Relaxed structures from a DFT study of randomly placed Cl atoms on Co sites in CoSi2 (Fm-3m); 2.9 per 100 lattice sites, or 9% of the Co sites

They can include metastable forms, forms that only their symmetry keeps from distorting, and reference structures, such as a clean host or a free molecule. Many lattices were held, and may come from another functional. Learned potentials proposed many of the starting structures, and made any amorphous part.

A periodic cell (6 Cl, 63 Co and 138 Si atoms), relaxed in PBEsol with the lattice free:
207
Lattice="5.4117 -8.0781 8.11 -10.7021 -7.9985 -2.7043 8.0777 -8.077 -10.7858" pbc="T T T"
Si -1.426 -14.622 -12.228
Co 2.818 -13.512 -10.786
Co -2.616 -13.428 -10.766
Co 5.4 -10.73 -10.789
Cl 0.047 -16.042 -10.629
Si 4.182 -14.848 -9.413
Si -4.036 -14.736 -9.425
Si 4.075 -12.058 -9.353
Si 6.706 -12.056 -9.368
Si -1.287 -12.017 -9.416
Si 1.4 -12.017 -9.419
Si 4.033 -9.376 -9.415
Si 6.702 -9.382 -9.416
Si -1.525 -17.576 -9.23
Si 1.554 -17.524 -9.183
Si -1.488 -14.55 -9.217
Si 1.607 -14.544 -9.193
Co 0.006 -18.705 -8.089
Co -2.645 -16.062 -8.082
Co -5.331 -13.41 -8.099
Co 0.065 -13.404 -8.098
Co -2.627 -10.723 -8.103
Co 2.719 -10.721 -8.072
Co 8.088 -10.731 -8.082
Co 5.384 -8.058 -8.104
Co 2.712 -16.067 -7.959
Co 5.4 -13.428 -7.991
Si 3.898 -17.611 -6.826
Si 6.895 -14.607 -6.798
Si 3.883 -14.544 -6.817
Si -6.664 -12.12 -6.772
Si -3.941 -12.101 -6.768
Si -3.925 -9.401 -6.784
Si -1.264 -9.413 -6.767
Si 4.026 -6.717 -6.754
Si -1.337 -17.393 -6.659
Si -3.998 -14.728 -6.732
Si -1.293 -14.749 -6.682
Si -1.299 -12.063 -6.737
Si 1.391 -12.052 -6.707
Si 9.352 -12.148 -6.72
Si 4.033 -11.996 -6.691
Si 6.731 -12.02 -6.684
Si 1.383 -9.385 -6.73
Si 4.049 -9.373 -6.724
Si 6.658 -9.384 -6.731
Si 1.311 -17.379 -6.625
Si 1.311 -14.708 -6.624
Si 4.196 -20.138 -6.536
Si 1.194 -19.9 -6.521
Co 2.75 -18.797 -5.356
Co -2.618 -13.424 -5.404
Co -5.295 -10.771 -5.444
Co 0.056 -10.745 -5.406
Co 5.396 -10.729 -5.372
Co 2.716 -8.052 -5.394
Co -2.639 -8.041 -5.418
Co 0.027 -16.08 -5.335
Cl 5.36 -16.111 -5.29
Co 2.728 -13.407 -5.325
Co 8.071 -13.444 -5.341
Si -4.138 -6.894 -4.302
Si -1.117 -6.888 -4.281
Si -1.3 -9.456 -4.15
Si -6.627 -12.142 -4.09
Si -3.947 -12.121 -4.089
Si -1.27 -12.116 -4.065
Si -3.905 -9.484 -4.133
Si 1.4 -9.398 -4.055
Si 1.42 -6.724 -4.074
Si 4.11 -20.16 -3.979
Si 6.784 -20.188 -3.976
Si -1.296 -17.442 -3.995
Si 1.336 -17.438 -3.993
Si 9.521 -17.389 -4.013
Si -3.958 -14.755 -4.045
Si 1.343 -14.766 -3.995
Si -1.324 -14.745 -4.022
Si 9.48 -14.748 -4.009
Si 1.363 -12.053 -4.021
Si 9.375 -12.084 -3.997
Si 4.077 -12.014 -4.01
Si 6.727 -12.023 -4.009
Si -6.461 -9.603 -3.982
Si 4.056 -9.376 -4.048
Si 6.73 -9.404 -4.001
Si 4.066 -6.75 -4.033
Si 1.414 -4.104 -4.047
Si 1.41 -20.128 -3.934
Si 3.908 -17.639 -3.816
Si 6.973 -17.62 -3.816
Si 12.094 -14.865 -3.845
Si 3.883 -14.56 -3.822
Si 6.939 -14.585 -3.811
Cl -2.687 -5.153 -2.931
Co -5.363 -8.012 -2.81
Co 0.068 -18.788 -2.656
Co 5.467 -18.801 -2.697
Co -2.636 -16.083 -2.667
Co 2.766 -16.121 -2.692
Co 8.11 -16.103 -2.685
Co -5.291 -13.411 -2.697
Co 0.046 -13.435 -2.674
Co 5.42 -13.436 -2.684
Co 10.811 -13.429 -2.673
Co -2.617 -10.77 -2.719
Co 8.075 -10.752 -2.651
Co -8.006 -10.686 -2.735
Co 2.733 -10.712 -2.7
Co 5.4 -8.072 -2.686
Co -10.606 -8.013 -2.708
Co -0.014 -8.02 -2.74
Co 2.7 -5.404 -2.689
Si -0.972 -9.719 -1.669
Si -4.061 -9.444 -1.554
Si -9.486 -9.507 -1.459
Si -6.577 -9.465 -1.501
Si -6.474 -6.581 -1.473
Si -1.287 -17.441 -1.39
Si -1.289 -14.775 -1.377
Si 1.416 -14.775 -1.356
Si -3.96 -14.739 -1.361
Si -6.644 -12.091 -1.448
Si -3.976 -12.08 -1.391
Si 1.477 -12.139 -1.388
Si 4.085 -12.057 -1.354
Si 1.454 -9.386 -1.363
Si -1.356 -6.717 -1.429
Si 1.367 -6.741 -1.357
Si 4.064 -6.749 -1.366
Si 1.377 -4.111 -1.372
Si 1.413 -20.13 -1.314
Si 1.43 -17.465 -1.325
Si 4.119 -17.447 -1.281
Si 6.798 -17.45 -1.265
Si 4.128 -14.803 -1.3
Si 6.773 -14.76 -1.274
Si 9.449 -14.767 -1.303
Si 12.098 -14.804 -1.291
Si -1.282 -12.156 -1.336
Si 6.755 -12.087 -1.306
Si 9.424 -12.098 -1.321
Si 4.083 -9.402 -1.34
Si 6.735 -9.403 -1.345
Si 1.214 -1.517 -1.264
Si -3.903 -7.002 -1.155
Si -1.192 -3.82 -1.175
Si -4.17 -3.823 -1.142
Co -0.128 -5.423 -0.073
Co 0.071 -16.113 0.006
Co 5.466 -16.126 0.019
Co 2.802 -13.462 -0.013
Co 8.11 -13.434 0.025
Co 0.19 -10.841 -0.026
Co 5.41 -10.732 0.011
Co -5.314 -10.55 -0.007
Cl -1.988 -8.701 -0.016
Co 2.715 -8.041 -0.005
Co -2.668 -13.406 0.104
Si -7.01 -11.729 0.981
Si -1.035 -17.683 1.145
Si -1.078 -14.605 1.147
Si -3.765 -11.779 1.139
Si 1.489 -14.782 1.281
Si 4.128 -14.782 1.303
Si -1.209 -12.077 1.331
Si 1.502 -12.133 1.298
Si 4.097 -12.087 1.302
Si 6.762 -12.104 1.33
Si 1.47 -9.385 1.322
Si 4.092 -9.379 1.333
Si 6.75 -9.425 1.325
Si 1.331 -6.737 1.294
Si 4.057 -6.73 1.296
Si 1.276 -4.087 1.289
Si 6.801 -14.784 1.376
Si -4.005 -14.684 1.389
Si 9.453 -12.139 1.38
Si -4.051 -9.294 1.465
Si -1.264 -6.552 1.504
Si -0.955 -9.672 1.602
Cl -5.744 -12.922 2.282
Cl -2.439 -16.295 2.573
Co 2.629 -5.369 2.605
Co 0.059 -13.428 2.688
Co 5.425 -13.432 2.705
Co 8.089 -10.779 2.719
Co 2.734 -10.713 2.698
Co -2.652 -10.703 2.769
Co -0.005 -8.028 2.774
Co 5.428 -8.025 2.795
Si 4.259 -11.916 3.832
Si 1.185 -11.834 3.822
Si 6.569 -9.628 3.847
Si 3.839 -6.858 3.815
Si -4.168 -14.477 3.956
Si -1.171 -9.489 4.041
Si -1.175 -14.606 4.135
Si -1.313 -12.077 4.095
Si 4.02 -9.396 4.084
Si 1.449 -9.314 4.089
Si 1.362 -6.668 4.083
Co 5.412 -10.767 5.395
Co 0.06 -10.718 5.442
Co 2.783 -7.967 5.428
Co -2.562 -13.493 5.479
Si 4.049 -9.362 6.762

A periodic cell (6 Cl, 63 Co and 138 Si atoms), relaxed in PBEsol with the lattice free:
207
Lattice="8.0536 8.0259 -5.384 -10.7591 8.0913 -2.6254 -0.0757 8.1012 13.4598" pbc="T T T"
Co -2.707 16.079 -7.99
Si -1.222 14.925 -6.873
Si 1.267 12.17 -6.516
Cl -2.392 12.944 -5.797
Co 0.081 10.674 -5.376
Si -3.819 9.629 -4.198
Si -3.83 14.756 -4.219
Si 6.568 6.862 -4.095
Si 4.008 6.768 -4.024
Si -1.285 9.346 -4.014
Si 6.676 9.422 -3.998
Si 1.382 12.097 -3.953
Si 1.376 9.38 -3.927
Si 4 9.427 -3.932
Si -6.768 12.092 -3.914
Si 4.024 12.093 -3.932
Si 1.338 14.776 -3.946
Si -1.334 14.917 -3.883
Si -1.132 11.874 -3.822
Si -4.296 12.226 -3.719
Cl -5.428 8.187 -2.651
Co -2.69 10.751 -2.703
Co -0.064 13.433 -2.704
Co -0.029 8.056 -2.643
Co 5.331 8.079 -2.611
Co -8.088 10.785 -2.602
Co 2.666 10.776 -2.644
Co -2.774 16.147 -2.636
Co 2.704 5.465 -2.513
Cl -5.717 14.136 -2.266
Si 3.775 7.046 -1.435
Si -1.345 4.048 -1.267
Si -1.331 6.725 -1.298
Si -1.311 9.426 -1.294
Si 6.651 9.44 -1.294
Si 1.276 9.482 -1.306
Si 3.989 9.504 -1.26
Si -4.008 12.051 -1.278
Si -1.369 12.125 -1.262
Si 1.303 12.117 -1.294
Si 4 12.137 -1.298
Si -1.336 14.785 -1.315
Si 1.319 14.768 -1.322
Si -1.393 17.473 -1.303
Si -4.098 17.557 -1.297
Si 1.294 4.062 -1.211
Si 1.258 6.784 -1.217
Si -9.516 9.492 -1.242
Si -3.895 4.134 -1.128
Si -6.852 6.614 -1.134
Si -3.878 6.634 -1.147
Si -6.945 9.556 -1.118
Si -3.869 9.582 -1.14
Si -6.924 12.047 -1.12
Si -3.887 15.051 -1.097
Co -2.73 2.684 0.041
Co -5.369 5.417 0.009
Co -8.1 8.05 0.025
Co -2.723 8.097 0.012
Co -5.432 10.76 -0.008
Co -0.06 10.801 0.045
Co 5.335 10.794 0.036
Co 2.64 13.448 0.023
Co -2.792 13.462 -0.018
Co -0.026 16.102 -0.008
Co -2.722 18.839 0.031
Co -0.047 5.388 0.069
Co 2.559 8.201 0.073
Co -5.44 16.235 0.123
Si -1.341 14.739 1.309
Si 1.294 17.421 1.307
Si -4.038 17.508 1.339
Si -1.358 17.46 1.311
Si -1.392 4.064 1.411
Si 1.25 4.066 1.416
Si -4.039 6.759 1.442
Si -1.395 6.762 1.408
Si 1.207 6.768 1.384
Si -6.759 9.429 1.444
Si -4.064 9.427 1.427
Si -1.376 9.432 1.388
Si -9.451 9.471 1.415
Si 1.237 9.487 1.42
Si 3.992 9.522 1.374
Si -6.806 12.086 1.414
Si -4.058 12.072 1.371
Si -1.411 12.117 1.382
Si 1.31 12.112 1.36
Si 3.975 12.126 1.373
Si 6.679 12.121 1.356
Si -6.731 14.815 1.435
Si -4.13 14.786 1.354
Si 1.292 14.757 1.355
Si 3.984 14.764 1.352
Si -1.404 20.151 1.358
Si -9.483 12.154 1.455
Si 3.645 7.079 1.663
Co -2.655 16.079 2.617
Co -0.053 2.709 2.729
Co -2.718 5.415 2.734
Co 2.614 5.407 2.732
Co -5.402 8.088 2.713
Co -0.062 8.096 2.743
Co -8.119 10.767 2.742
Co -2.724 10.761 2.725
Co 2.637 10.778 2.728
Co -5.426 13.359 2.672
Co -0.041 13.423 2.7
Co 5.329 13.445 2.706
Co 2.628 16.093 2.721
Co -5.413 18.812 2.746
Co -0.029 18.79 2.71
Co -2.758 21.519 2.728
Si -3.742 14.451 3.744
Si -3.887 17.598 3.777
Si -6.976 14.565 3.873
Si 1.131 17.26 3.859
Si 1.296 9.414 4.038
Si 1.283 12.08 4.021
Si 3.995 12.1 4.011
Si 6.674 12.083 3.986
Si 6.655 14.784 4.031
Si -1.381 17.39 3.998
Si -1.464 20.127 3.978
Si -4.077 20.218 4.021
Si -1.378 4.081 4.074
Si -4.06 6.747 4.083
Si -1.389 6.745 4.07
Si 1.27 6.751 4.078
Si -6.753 9.415 4.062
Si -4.06 9.403 4.061
Si -1.399 9.425 4.078
Si 3.965 9.435 4.06
Si -6.756 12.043 4.068
Si -4.089 12.016 4.068
Si -9.445 12.138 4.082
Si -1.363 12.07 4.053
Si 1.315 14.7 4.05
Si 3.97 14.707 4.055
Si -1.306 14.758 4.056
Cl -5.128 15.795 4.733
Co -2.776 18.674 5.334
Co -0.049 5.414 5.416
Co -2.724 8.08 5.412
Co 2.677 8.069 5.42
Co -5.418 10.75 5.422
Co -0.033 10.755 5.445
Co -2.707 13.413 5.413
Co 2.623 13.403 5.44
Co -8.074 13.485 5.425
Co -0.02 16.12 5.403
Co 5.273 16.129 5.413
Cl 2.617 18.728 5.382
Co 0.018 21.484 5.39
Si -1.152 19.807 6.425
Si -4.277 19.919 6.502
Si 1.23 9.328 6.627
Si 4.103 12.164 6.58
Si 1.108 12.252 6.598
Si 1.238 6.726 6.743
Si -4.086 9.391 6.702
Si -1.43 9.426 6.748
Si 3.783 9.633 6.744
Si -6.759 12.079 6.692
Si -4.081 12.055 6.701
Si 3.951 14.75 6.749
Si 6.644 14.765 6.693
Si -6.522 17.228 6.681
Si -1.426 17.364 6.749
Si -1.394 6.753 6.757
Si -1.421 12.074 6.777
Si -9.479 14.778 6.757
Si -6.85 14.762 6.819
Si -1.358 14.754 6.751
Si 1.303 14.754 6.777
Si -4.088 17.457 6.806
Si -3.932 14.632 6.86
Si 1.131 17.26 6.926
Si 4.132 17.29 6.947
Co -0.02 8.142 8.097
Co -2.786 10.75 8.126
Co 5.306 13.421 8.115
Co -5.425 13.485 8.121
Co -0.069 13.464 8.144
Co -2.788 16.137 8.119
Co 2.629 16.141 8.1
Co -8.129 16.227 8.129
Co -5.447 18.877 8.138
Cl 2.414 11.171 8.616
Si -6.924 12.228 9.247
Si -3.935 9.218 9.258
Si -3.962 12.221 9.29
Si -6.93 14.731 9.305
Si -7.028 17.75 9.259
Si -3.973 14.727 9.372
Si -9.522 14.829 9.43
Si -1.419 9.439 9.458
Si -1.441 12.1 9.459
Si -1.391 14.795 9.484
Si 1.279 14.869 9.482
Si 1.064 9.268 9.644
Si 4.129 12.403 9.714
Si 1.02 12.415 9.793
Co -2.844 13.459 10.818
Co -0.134 10.795 10.856
Si -1.415 9.438 12.167
Si 1.205 9.448 12.181

A periodic cell (6 Cl, 63 Co and 138 Si atoms), relaxed in PBEsol with the lattice free:
207
Lattice="10.7473 -2.7325 8.0713 2.6383 13.4303 -0.0126 -5.3679 2.6917 13.4308" pbc="T T T"
Co 0.072 0.027 0.072
Si 1.18 1.582 1.2
Si 3.864 11.939 1.214
Si 1.341 4.119 1.329
Si 1.333 6.739 1.35
Si 1.39 9.349 1.419
Co -0.025 2.749 2.677
Co 2.698 5.411 2.669
Co 2.699 10.767 2.72
Cl 2.561 0.158 2.82
Si 7.037 11.693 3.916
Si -1.428 1.39 3.965
Si 1.325 4.131 3.957
Si 4.027 4.104 3.998
Si 1.303 6.726 4.011
Si 4.047 6.743 3.961
Si 4.014 9.347 3.987
Si 1.299 9.4 4.028
Si 1.229 12.11 3.995
Si 1.12 1.574 4.129
Si 6.705 6.725 4.055
Si 4.208 1.576 4.178
Si 6.615 9.31 4.248
Si 3.791 11.923 4.234
Co 5.339 0.028 5.308
Co 2.652 2.709 5.349
Co -0.078 10.754 5.311
Co 2.601 13.491 5.348
Co -0.051 5.366 5.378
Co 5.368 5.378 5.38
Co 2.659 8.043 5.361
Co 5.294 10.758 5.468
Co 7.95 8.112 5.71
Si 6.375 12.41 6.419
Si -1.571 1.195 6.523
Si 1.462 1.246 6.545
Si -1.58 4.23 6.523
Si 1.453 4.199 6.509
Si 3.773 6.489 6.488
Si 3.743 9.566 6.534
Si 6.94 -1.089 6.567
Si 6.851 6.459 6.637
Si 9.433 1.346 6.713
Si 4.063 1.41 6.732
Si 6.726 1.383 6.713
Si 4.065 4.001 6.717
Si 6.727 3.959 6.699
Si -1.423 6.77 6.688
Si 1.245 6.759 6.703
Si 1.204 9.39 6.669
Si 1.234 12.052 6.674
Si 9.394 3.952 6.751
Si 3.857 12.135 6.763
Si 9.463 6.594 6.873
Si 6.614 9.434 6.853
Si 9.495 9.283 6.97
Cl 7.955 11.31 7.904
Co 2.6 0.096 8.043
Cl -0.07 2.72 8.047
Co 5.369 2.675 8.049
Co 2.608 5.313 8.034
Co -0.064 8.041 8.029
Co 2.586 10.723 8.03
Co -0.062 13.45 8.021
Co 8.083 0.029 8.069
Co 10.747 2.671 8.083
Co 8.02 5.296 8.114
Cl 5.071 7.784 8.05
Co 10.829 7.927 8.158
Si 3.879 12.113 9.326
Si 9.414 -1.348 9.397
Si 4.053 1.405 9.409
Si 6.723 1.38 9.4
Si 9.394 1.37 9.411
Si 4.049 3.978 9.384
Si 6.688 3.951 9.441
Si 9.402 3.974 9.44
Si 1.224 6.741 9.368
Si -1.403 6.76 9.394
Si -1.382 9.378 9.408
Si 1.213 9.379 9.383
Si 6.703 9.392 9.36
Si -1.36 12.08 9.375
Si 1.245 12.053 9.373
Si 9.439 6.625 9.451
Si 9.486 9.252 9.456
Si 12.078 9.365 9.46
Si 3.755 9.535 9.502
Si 6.442 12.335 9.52
Si 1.082 14.621 9.532
Si 6.916 -1.133 9.587
Si 1.455 1.254 9.565
Si -1.569 4.236 9.554
Si 1.462 4.199 9.588
Si 3.756 6.46 9.6
Si 6.845 6.47 9.568
Co 7.957 8.058 10.629
Co 5.335 10.708 10.562
Co 5.358 0.001 10.707
Co -2.702 2.706 10.695
Co 2.637 2.714 10.736
Co -0.047 5.349 10.731
Co 5.32 5.354 10.734
Co 2.628 8.017 10.686
Co -0.061 10.746 10.73
Co 10.665 10.734 10.684
Co 2.59 13.489 10.674
Co 8.027 2.667 10.772
Co 10.726 5.326 10.783
Co -2.713 8.053 10.754
Si 3.941 12.106 11.876
Si 9.347 1.324 12.05
Si -4.019 4.058 12.046
Si 3.999 9.32 11.997
Si 1.269 9.36 12.017
Si 6.635 9.385 12
Si 1.269 12.1 12.015
Si 6.69 12.05 12.004
Si 6.677 1.333 12.1
Si -1.368 1.384 12.111
Si 1.295 1.388 12.091
Si 4.033 1.378 12.05
Si -1.373 4.028 12.098
Si 3.997 4.022 12.126
Si 6.668 3.997 12.096
Si 9.368 4.003 12.1
Si -1.361 6.738 12.09
Si 1.309 6.697 12.108
Si 3.967 6.67 12.129
Si 6.679 6.668 12.105
Si 9.331 6.683 12.071
Si -1.374 9.398 12.086
Si 9.339 9.353 12.059
Si -1.337 12.095 12.117
Si 9.324 12.079 12.092
Si -1.348 14.796 12.074
Si 1.303 4.041 12.163
Co 2.632 10.702 13.271
Co 5.318 13.44 13.286
Co 5.33 2.671 13.433
Co 8.005 5.345 13.411
Co 5.34 8.009 13.379
Co -0.006 8.063 13.423
Co 8.006 10.698 13.357
Co 8.013 -0.027 13.466
Co -0.082 2.696 13.485
Co -2.688 5.387 13.457
Co 2.657 5.361 13.485
Co -2.655 10.744 13.47
Co -0.004 13.498 13.473
Si 4.366 11.684 14.213
Si 6.915 9.109 14.512
Si 3.849 9.234 14.521
Si 6.779 12.213 14.513
Si 1.399 1.376 14.632
Si -1.182 4.247 14.635
Si 1.266 11.988 14.581
Si 4.006 1.33 14.734
Si 9.363 6.651 14.741
Si 1.32 9.389 14.739
Si 6.603 1.305 14.79
Si 1.376 4.01 14.81
Si 3.999 3.987 14.8
Si 6.671 3.994 14.768
Si 6.67 6.622 14.789
Si 4.02 6.672 14.807
Si -1.342 6.788 14.77
Si 1.364 6.763 14.798
Si -1.306 9.426 14.776
Si 9.371 9.351 14.762
Si 9.287 12.034 14.77
Si -1.333 12.061 14.789
Si 1.608 14.462 14.876
Co 5.257 -0.091 16.129
Co 2.643 2.556 16.12
Co 8.012 2.634 16.113
Co 5.338 5.324 16.13
Co 0.006 5.407 16.118
Co 8.079 7.943 16.111
Cl 5.868 10.228 16.101
Co 0.11 10.803 16.131
Cl 3.635 12.261 16.149
Co 2.746 8.158 16.157
Si 6.622 1.298 17.436
Si 1.406 4.03 17.424
Si 9.314 12.039 17.435
Si 4.018 1.327 17.517
Si 4.016 3.968 17.459
Si 6.683 3.992 17.471
Si 6.691 6.62 17.477
Si 1.375 6.734 17.451
Si 4.049 6.676 17.472
Si 1.416 1.338 17.568
Si 6.924 9.114 17.723
Si 6.816 12.208 17.744
Si 3.872 9.27 17.787
Si 4.385 11.597 18.038
Co 5.369 2.655 18.813
Co 2.696 5.349 18.781
Co 5.378 7.993 18.878
Co 8.061 10.699 18.854
Co 5.332 13.4 18.992
Si 4.127 1.34 20.223
Si 6.706 4.001 20.16
Si 6.739 6.666 20.197
Si 6.753 9.328 20.237
Si 6.77 12.027 20.283
